DFT results

Within N12-SX, a Be$_2$MgS$_5$Zn$_2$(11$\bar{2}$0) slab in R3m, #160 (slab thickness = 7.3 Å) (remark: doubtful: it includes the strain energy of another functional's geometry) is found to have a surface energy of 0.39 J/m2.

The V$_\text{Sc}^{0}$ defect (site 2 of 3) in As$_6$Sc$_5$Ti in C2/m, #12 (36-atom host supercell) was studied in HSE03, where its density of states within about 0.4 eV of the Fermi level equals 0.163 states/eV per atom.

Within DFT-r2SCAN, F substituting for B in Ta3B2 in P4/mbm (1 in 12) is found to have a density of states within about 0.4 eV of the Fermi level of 0.272 states/eV per atom.

Within DFT-r2SCAN, the C$_\text{i}^{0}$ defect in Co$_4$CuNi in R3, #146 (24-atom host supercell) is found to have a density of states within about 0.4 eV of the Fermi level of 0.836 states/eV per atom, a spin polarisation near the Fermi level of -61.35 % and a largest spin moment on one atom of 1.960 μB.

Within DFT-r2SCAN, a La$_6$Ru$_2$Zn(010) slab in C2/m, #12 (slab thickness = 10.5 Å) is found to have a surface energy of 0.76 J/m2.

The Va$_\text{V}^{0}$ defect in CN$_2$VW$_2$ in P$\bar{6}$m2, #187 (24-atom host supercell) was studied in r2SCAN+rVV10, where its density of states within about 0.4 eV of the Fermi level equals 0.321 states/eV per atom.

Within r2SCAN+rVV10, Pb substituting for Au in L12 AuCu3 in Pm-3m (1 in 8) is found to have a density of states within about 0.4 eV of the Fermi level of 0.279 states/eV per atom.

a Ge$_2$LaMgRh(100) slab in I$\bar{4}$m2, #119 (slab thickness = 8.3 Å) was studied in DFT-HSE06, where its calculated band gap equals 0.00 eV.